Calculated properties

compound & symmetry & case & functional & result \\
\hline
Fe$_7$SnAl$_4$ & P$\bar{3}$m1 & keeping the Fe$_7$GaAl$_4$ lattice & r²SCAN & total magnetic moment per atom 1.3 Bohr magnetons per atom \\
TaPt7 & C2/m & - & HSE06 & calculated E$_g$ 0.0 eV \\
Au4Pt3 & Imm2 & on the lattice of Ru4Pt3 & PBEsol & mean nearest-neighbor separation 2.687 Å; mean distance d$_{avg}$ of the 12 nearest atoms from the Au site 2.711 Å \\
HfPtSSe$_3$ & Cm & - & rev-vdW-DF2 & calculated E$_g$ 0.4 eV \\